Calculated properties

## aminated m-HfO2(001) with 3.8 bridging NH2/nm² and 3.8 bridging OH/nm², surface Hf atom (bonded to 5 O and N, and to O of the adsorbate; 1.2 Å below the adsorbate-free surface's top heavy atom) beside intact adsorbed H2O, θ = 0.95 nm⁻²
PBEsol ΔSCF on r2SCAN+rVV10 geometries results
remark: its lab check passed, but had no case like this; the surface is metastable, as it has a lower form; its calibration, in a metal, may not carry over; at best metastable, as a reacted form is lower; less sure for a transition metal in a compound
BE(Hf 4f7/2) relative to E_vac of the surface prior to adsorption (single-line experimental calibration): 20.30 eV